Crystal; Symmetry; Case; Theory; Remark; Conduction-band effective mass [m0]
Ag3NbSe2Te2; Fmm2, orthorhombic; on the lattice of K3NbSe2Te2; TM; -; 1.39
C6H4FNO2; P-1, triclinic; at 1.5 GPa; r2SCAN+D3(BJ); -; 1.76
Na3AsS4; I-42m; -; r²SCAN; doubtful; 0.64
Zr3TiO8; P-43m, cubic; +2.4% biaxial strain in the (001) plane; MN15-L; -; 1.76
Rb2CaSe2O8; R-3m, rhombohedral; -0.75% biaxial strain in the (0001) plane; GLLB-SC; -; 0.62
C6H6O7; P212121, orthorhombic; at 1 GPa; rVV10; doubtful; 5.43
C2H7N3O2; P-1, triclinic; -; r2SCAN+rVV10; -; 3.08
TlAuCdS2; P2/c, monoclinic; -; r²SCAN; -; 0.41
MgTiBr6; R-3, rhombohedral; -; vdW-DF3-opt1; -; 2.02
InSbS2; C2/m, monoclinic; -; MS2; -; 0.18
XeC2O4F2; C2/m, monoclinic; -; r2SCAN+D3(BJ); -; 2.12
In4Ga2Se5S; P3m1, trigonal; -2.4% uniaxial strain along [1-100]; r2SCAN+D3(BJ); -; 0.14